## fluorite-type PtSn₂, In substituting for Pt, sublattice concentration 1/8
r²SCAN+SOC results
remark: doubtful
density of electronic states g(E) within roughly 0.4 eV on either side of the Fermi level: 0.425 states/eV per atom

## MnNi₅ (P6̄2m), (101̄0) slab, 14.8 Å slab
DFT-HSE06 results
remark: doubtful: it includes the strain energy of another functional's geometry
E_surf: 1.49 J/m^2

## Al₇Ba₂Ge (P4̄m2), Sn substituting for Al (site 3 of 5), sublattice concentration 1/28
DFT-PBEsol results
density of electronic states g(E) within roughly 0.4 eV on either side of the Fermi level: 0.296 states/eV per atom

## BaCoF6 (R-3m), neutral Co vacancy, 32-atom cell
DFT-r2SCAN results
average nearest-neighbor outward relaxation at the defect site: 0.269 Å
largest displacement magnitude among host-lattice atoms: 0.275 Å